First-principles data

When K2PbSTe (P21/m, No. 11) (+1.2% shear strain between [100] and [010]) is calculated with r2SCAN, the theoretical VBM–CBM gap is 1.4 eV.
When Nb2Pd (Fmmm, No. 69) (+1% biaxial strain in the (100) plane) is calculated with rev-vdW-DF2, the volume is 17 Å3/atom.
When In2SiO5 (Cmcm, No. 63) is calculated with PBEsol, the theoretical VBM–CBM gap is 1.8 eV.
When Ti3Ta2NbMo3Al3 (Cmm2, No. 35) is calculated with r2SCAN, the volume is 16 Å3/atom.
We ran HSE06+D3(BJ) on V2TiWS8 (Pmm2, No. 25) and found that its E_f is -1.1 eV/atom.
When CrB3 (R-3m, No. 166) is calculated with LDA, the volume is 8 Å3/atom.
When CdPtAgAu5 (Immm, No. 71) is calculated with TM, the E_f is -0.1 eV/atom.
We ran PBEsol on Ca2SnO4 (Pbam) (at 9 GPa) (remark: without LO-TO splitting) and found that its highest optical phonon frequency at Γ is 633 cm^-1.